## Ba3Mg2Zn [P4/mmm, No. 123]
r2SCAN results
V/N: 39 Å³ per atom

## KRbZrCl4Br2 [I-4, No. 82]
MACE-MPA-0 (machine-learned potential) results
V/N: 34 Å³ per atom

## BaGeAsP [I2_12_12_1, No. 24]
r2SCAN results
V/N: 27 Å³ per atom

## KHfBr2Cl [Cmcm, No. 63]
r2SCAN results
V/N: 29 Å³ per atom